Simulation summary

SrZnOTe (space group Cmc2₁); r²SCAN; volume per atom 23.7 Å3/atom
InScO₃ (space group Imma), at the lattice parameters of YScO₃; HSE06; computed bandgap energy 2.63 eV